{"compound": "OH adsorbate on the clean (111) surface of aluminum", "system": "0.91 intact molecules per nm²", "method": "rev-vdW-DF2", "remark": "the same calculation in r2SCAN+rVV10 missed its lab check", "ΔE_ads (negative means binding) [eV]": -4.09}
{"compound": "(001)-(2×1) surface of Si, clean away from the reaction site", "system": "reaction GeH2* → GeH* + H* (decomposition of an adsorbed fragment; the group's H moves to a surface Si atom that is bonded to its site) bridging neighbouring atoms of two dimers in one row (Si and Si), 2.36 nm² simulation cell", "method": "RPBE//r2SCAN+rVV10", "remark": "r2SCAN+rVV10 missed its lab check on barriers; a state with two lone dangling bonds may have a lower, spin-polarized form", "reaction barrier [eV]": 0.57, "Ea,rev [eV]": 0.83}
{"compound": "Ga-Zn-O in the amorphous phase (Ga:Zn at. ratio 1:1)", "system": "Zn atom (bonded to 4 O; 2.49 Å from the defect) at an O vacancy holding one H (charge +1; as H on metal; the missing O was bonded to 2 Ga and 1 Zn; nearest metals Zn at 1.9 Å, Ga at 2.1 Å, Ga at 2.2 Å, Ga at 3.2 Å and Zn at 3.2 Å)", "method": "DFT (r2SCAN)", "remark": "such values missed their lab check; a learned potential made the glass", "⁶⁷Zn C_Q [MHz]": 22.1, "EFG asymmetry parameter η": 0.62}
{"compound": "gaseous ReO(NH2)⁻", "system": "doublet, anion of: amidooxorhenium", "method": "ωB97M-V//ωB97X-D3(BJ)", "remark": "a ground state's spin is unsure", "relative electronic energy of the quartet state (doublet = 0) [eV]": 0.14}
{"compound": "step Al(acac)(CH3)2_ads → Al(CH3)2_ads + acac_ads on the Al/Co-terminated CoAl(110) slab", "system": "acac: acetylacetonate", "method": "harmonic transition-state theory on optB88-vdW//rev-vdW-DF2", "remark": "the same calculation in rev-vdW-DF2 missed its lab check on barriers; the program warned about an electronic state; only an estimate, as no saddle converged", "log10(kf/s⁻¹) at 200 °C": 3.2, "log10(kf/s⁻¹) at 300 °C": 5.1, "log10(kf/s⁻¹) at 400 °C": 6.5, "300 °C reverse rate constant per site at unit coverages, log10(k/s⁻¹)": 8.8, "log10 of the reactive sticking probability at 300 °C": -0.5}
{"compound": "SiC", "space_group": "P6_3mc, no. 186", "system": "Al_Si at the (4,1) SF on (0001), 4H polytype, Zhdanov symbol read towards the Si-terminated face, charge state q = -1", "method": "PBEsol on rescaled r2SCAN geometries (VASP)", "remark": "not checked against measurements; uncertain by about 0.005 eV from the potential step across the fault", "segregation energy (on the site nearest the fault plane, negative if bound, from the bulk's hexagonal site, from the side of the polar fault on which the guest's energy is lower) [eV]": 0.018, "segregation energy (on the lowest site near the fault, negative if bound, from the bulk's hexagonal site, from the side of the polar fault on which the guest's energy is lower) [eV]": -0.062}
{"compound": "bare (100) face of TiN", "system": "reaction Ru(EtCp)(dmpd) → Ru(EtCp)* + dmpd* (Ru(EtCp)(dmpd) = (2,4-dimethylpentadienyl)(ethylcyclopentadienyl)ruthenium) at a full inhibitor layer of bis(dimethylamino)dimethylsilane (bound by SiMe2(NMe2)2 → SiC4H12N* + C2H6N*; 1.1 per nm²), less one molecule per cell,, 1.78 nm² periodic slab model", "method": "rev-vdW-DF2//r2SCAN+rVV10", "remark": "not checked against measurements; from a constrained structure, not a true saddle; its electronic state is in doubt", "Ea from the adsorbed state [eV]": 2.51}
{"compound": "ferroelectric LiTaO3", "space_group": "R3c, no. 161", "system": "point defect As_i", "method": "DD-RSH-CAM", "remark": "a lower state may be missing; this method missed its lab check", "transition level ε(−1/−3) measured from the VBM [eV]": 5.45, "transition level ε(−1/−3) measured down from the CBM [eV]": 1.17}
{"compound": "low-density amorphous InGaZnO4 (4.75 g/cm³)", "system": "Zn atom (bonded to 4 O at 1.88 to 2.06 Å), melt-quench model no. 8, without defects", "method": "DFT (r2SCAN)", "remark": "such values missed their lab check; a learned potential made the glass", "⁶⁷Zn C_Q [MHz]": 28.7, "EFG asymmetry parameter η": 0.58}
{"compound": "hydroxylated α-Al2O3(0001) slab bearing 15.3 bridging OH per square nanometer of surface", "system": "band of the bend of OH bonded to two Al (the 2nd highest in wavenumber of 3 such; 2 modes per cell) at the reacting site after the step O-H* + SiMe3(NMe2) → O-SiMe3* + HNMe2, slab model with a cell area of 1.4 nm²", "method": "DFT (PBEsol)", "remark": "not checked against measurements; the product may have lower forms; less sure, as it couples to atoms that were held; rough, from few k-points", "sum of the two in-plane components of the infrared intensity per cell [km/mol]": 530}
{"compound": "interstitial H in a stack of amorphous Al2O3 between Mo(110) electrodes with 6.2 more O per nm²", "system": "1.1 Å from the electrode's outer plane at interface 1, 8.9×10¹³ per cm²", "method": "DFT (r2SCAN)", "remark": "one site in one model", "ΔN_Bader of the electrode due to the defect (positive for electrons gained)": -0.45, "nearest-neighbor distance of the H atom, to Mo [Å]": 1.89, "Bader charge of the H atom [e]": -0.50}
{"compound": "hydrogen-free silicon oxycarbide glass with 9 atomic percent carbon (simulated as Si42C10O64)", "system": "reaction Si-O + NH3 → Si-NH2 + H-O of one molecule with one Si-O bond, post-reaction structure for one scissile bond (1.67 Å, chosen for a low TS), attacked Si center bound to 4 O, leaving-group O to 2 Si at 158° to the scissile bond", "method": "r2SCAN+rVV10", "remark": "the glass is a bond-switching model", "partial charge of the attacked silicon from Bader analysis [e]": 3.23, "net Bader charge on the departing O [e]": -1.52, "AIM charge on the nitrogen atom from the reactant molecule [e]": -1.59, "Bader charge of the transferred hydrogen [e]": 0.65}
{"compound": "amorphous SiO2 surface bearing 4.1 Si-CH3 groups per square nanometer", "system": "etch step (*O)3Si(CH3) + HF(g) + NH3(g) → (*O)3SiF + CH4(g) + NH3(g) (HF replacing CH3, with NH3 as the proton's relay), surface Si with pre-reaction bonds to O of 1.61, 1.64 and 1.66 Å and to C of 1.84 Å, of which the 1.84 Å one breaks, lateral cell area 1.45 nm²", "method": "RPBE//r2SCAN+rVV10", "remark": "not checked against measurements; one patch of a glass that a learned potential made; one site of one small amorphous model", "simultaneous adsorption energy of both reactant molecules (below zero when bound) [eV]": -0.61}
{"compound": "a-Ga2O3", "system": "O atom (bonded to 3 Ga at 1.84 to 1.89 Å), melt-quench model no. 1, without defects", "method": "LAK on r2SCAN geometries", "remark": "such values missed their lab check; a learned potential made the glass", "¹⁷O quadrupolar coupling constant C_Q [MHz]": 5.40}
{"compound": "vapor-phase elimination of atomic Cl from WF4Cl2 to give WF4Cl", "method": "B2GP-PLYP-D3(BJ)//ωB97X-D3(BJ)", "remark": "not checked against measurements", "ΔE_diss(0 K) [eV]": 3.00}
{"compound": "amorphous multicomponent oxide with In, Ga and Zn cations in a mole ratio of 3:1:2", "system": "In atom (with a share of the trapped electrons; neighbours O at 2.11, 2.17 and 2.30 Å; nearest metal In at 2.82 Å; 3.38 Å from the defect) at interstitial H (charge -1; as a hydroxyl; nearest metals Zn at 2.2 Å, In at 2.5 Å, In at 2.7 Å, Ga at 3.3 Å and Ga at 3.3 Å)", "method": "LAK on r2SCAN geometries", "remark": "such values missed their lab check, which had only other elements; a learned potential made the glass; the structure isn't a minimum in HSE06; it may ionize in a larger cell; metals trap two of the electrons, and in HSE06 such forms are almost never as stable as charge +1; includes a lasting rearrangement of the glass", "indium-115 quadrupolar coupling C_Q [MHz]": 329, "EFG asymmetry parameter η": 0.89}
{"compound": "wurtzite GaN", "space_group": "P6_3mc, no. 186", "system": "point defect Pb_Ga, q = +1, defect density 1×10²⁰ cm⁻³, without phonon-carrier scattering, orientational average", "method": "HSE06 (partly with r2SCAN force constants) + T-matrix and Boltzmann transport", "remark": "the same calculation in r2SCAN missed its lab check on dopants that give free carriers; from a small supercell, whose images affect the defect strongly", "LTC at room temperature with the defect modelled solely by its mass difference ΔM [W/m-K]": 107}
{"compound": "Mo", "space_group": "Im-3m", "system": "interstitial N at the 1/2⟨111⟩ screw dislocation, Burgers vector 1/2⟨111⟩, line along ⟨111⟩, one defect per 8.1 Å of line", "method": "DFT (PBEsol)", "remark": "the same calculation in r2SCAN missed its lab check in other metals", "binding energy to the dislocation (positive = attractive) [eV]": 1.47}
{"compound": "RuSi", "space_group": "Pm-3m, no. 221", "system": "random distribution of Ru on the Si sublattice, defect-to-lattice-site ratio 2.8:100, corresponding to 6% of the silicon positions", "method": "DFT (PBEsol)", "Fermi-level DOS per atom [states/(eV atom)]": 0.25}
{"compound": "gas-phase dissociative electron attachment e⁻ + MoO2Cl(OiPr) → MoO2(OiPr)⁻ + Cl", "method": "B2GP-PLYP-D3(BJ)//ωB97X-D3(BJ)", "remark": "not checked against measurements", "reaction threshold energy from thermochemistry at 0 K [eV]": 2.78}
{"compound": "F on O's site in amorphous In-Zn oxide (In:Zn = 1:5)", "system": "at an O site originally bonded to Zn at 1.94 Å, Zn at 1.94 Å, Zn at 1.96 Å, Zn at 1.96 Å, Fermi level at the conduction band minimum, against ½F2 and ½O2", "method": "HSE06 (relaxed in HSE06)", "remark": "a learned potential made the glass; not checked against measurements; one site in one model; includes a lasting rearrangement of the glass", "ΔEf (charge +1) [eV]": -0.78, "ΔEf (charge -1) [eV]": 0.59}
{"compound": "In-Zn-O in the amorphous phase (In:Zn at. ratio 1:1)", "system": "In atom (neighbours O at 2.11, 2.16, 2.16, 2.22, 2.26 and 2.28 Å; nearest metal Zn at 2.97 Å; 5.42 Å from the defect) at an O vacancy (charge +1; the missing O was bonded to 1 In and 2 Zn; nearest metals Zn at 1.7 Å, Zn at 2.0 Å, In at 2.4 Å, In at 3.4 Å and Zn at 3.6 Å)", "method": "DFT (r2SCAN)", "remark": "not checked against measurements; a learned potential made the glass; the structure isn't a minimum in HSE06; it may ionize in a larger cell; this method's Ga and In couplings were 30 to 70% too small in two measured radicals; the isotropic part lacks core polarization; this form is never the stable one in HSE06", "isotropic part of the ¹¹⁵In hyperfine tensor [MHz]": 54.4, "smallest-magnitude eigenvalue of the In-115 hyperfine matrix [MHz]": 52.8, "A_mid(¹¹⁵In) (hyperfine principal value of intermediate magnitude) [MHz]": 52.9, "¹¹⁵In hyperfine coupling tensor principal component (largest in magnitude) [MHz]": 57.6}
{"compound": "pristine (111) facet of Cu", "system": "ordered monolayer of the thiol C7H8S (R-SH → RS* + ½ H2, R = benzyl), coverage 4.55 molecules nm⁻², 2 per surface cell", "method": "r2SCAN+rVV10 on rev-vdW-DF2 geometries", "remark": "not checked against measurements; without the metal adatoms that real thiolates bind", "grafting energy per molecule from the vapour onto the ungrafted surface (favourable when negative) [eV]": -1.80}
{"compound": "the gas-phase oxidative addition RhCl(CO)2 + SiH2Cl2 → Rh(SiH2Cl)Cl2(CO)2", "method": "PW6B95-D3(BJ)//ωB97X-D3(BJ)", "remark": "the same calculation in ωB97M-V missed its lab check on transition metals' reaction enthalpies", "enthalpy of reaction at 298 K [kJ mol⁻¹]": -39.0}
{"compound": "an isolated pair of neutral P and La atoms", "system": "lowest electronic state found, head-on collision, by centre-of-mass energy", "method": "scalar-relativistic PBE0", "remark": "not checked against measurements", "r_min(E = 1000 eV) [Å]": 0.572, "r_min(E = 3000 eV) [Å]": 0.3869}
{"compound": "loss of one Cl atom from adsorbed Al(C2H5)3Cl to the Al/Ni-terminated NiAl(110) surface, leaving Al(C2H5)3* and Cl*", "method": "RPBE//rev-vdW-DF2", "remark": "this method puts whole depositions too far uphill", "ΔE of reaction with adsorbates at infinite separation [eV]": 0.13}
{"compound": "NO(a) → N(a) + O(a) dissociation step on the Ru(10-11) facet", "method": "r2SCAN+rVV10//rev-vdW-DF2", "remark": "not checked against measurements", "ΔE of reaction with adsorbates at infinite separation [eV]": -2.35}
{"compound": "amorphous HfO2 film surface with an areal OH density of 6.7/nm²", "system": "reaction O-H* + HfI4 → O-HfI3* + HI at a full inhibitor layer of butanethiol (bound by BuSH + OH* → C4H9S* + H2O; 3.3 per nm²), less one molecule per cell,, A = 1.19 nm², P = 10 Pa", "method": "transition-state theory on HSE06-D3(BJ)//r2SCAN+rVV10", "remark": "not checked against measurements; an unconfirmed saddle; one patch of a glass that a learned potential made; the separated products may be too high; with estimated vibrations", "log10 of the site-normalized net reaction rate in s⁻¹ at 150 °C, with competing channels neglected": 1.0, "log10 of the site-normalized net reaction rate in s⁻¹ at 250 °C, with competing channels neglected": 3.5, "log10 of the site-normalized net reaction rate in s⁻¹ at 350 °C, with competing channels neglected": 3.9}
{"compound": "gas-phase dipolar dissociation e⁻ + Ru(C2H4)(CO)4 → Ru(CO)4⁻ + C2H4⁺ + e⁻", "method": "r2SCAN-D4//ωB97X-D3(BJ)", "remark": "not checked against measurements", "reaction threshold energy from thermochemistry at 0 K [eV]": 9.30}
{"compound": "a free-standing (101) film of 5 cation layers cut from tetragonal (P42/nmc) ZrO2", "system": "indexed on a 3.6 × 3.6 × 5.2 Å cell, with 1 × (O replaced by 2 Cl) on each face per 45 Å² cell", "method": "r2SCAN+rVV10", "remark": "not checked against measurements", "percentage change from bulk in the separation of cation layers 1 and 2 (labelled from the surface inwards, mean of upper and lower faces) [%]": 0.1, "percentage change from bulk in the separation of cation layers 2 and 3 (labelled from the surface inwards, mean of upper and lower faces) [%]": 0.1}
{"compound": "the aqueous cleavage of the Sn-N bond of Sn(OH)3-NHSn(OH)3 (a cluster model of the oxidised surface of a nitride of Sn) by H3PO4", "system": "3 further explicit waters, etchant at 1 mol/L, a path on which the metal first binds the new group", "method": "r2SCAN-D4/SMD//B3LYP-D4", "remark": "this method missed its lab check; no saddle was found, so a constrained structure stands in for it; includes the metal's uptake of water; the metal may hold too few waters; forms with a further bridge, which can be much lower, were left out", "relative free energy of TS2 at 25 °C (Sn-N cleavage, separated reactants taken as zero) [kJ mol⁻¹]": -73.9}
{"compound": "pristine iridium (111) substrate", "system": "surface Ir atom (bonded to 9 Ir, and to O of the adsorbate; 0.1 Å above the adsorbate-free surface's top heavy atom; one of 3 alike) beside intact adsorbed O3, adsorbate coverage of 0.98 per nm²", "method": "r2SCAN on r2SCAN+rVV10 geometries", "remark": "at best metastable, as a reacted form is lower", "net Bader charge of the iridium atom in the ground state [e]": 0.24, "q_Bader(Ir) with the core hole (hole charge included) [e]": 0.06, "initial-state Ir 4f7/2 CLS range over like atoms (max − min) [eV]": 0.30}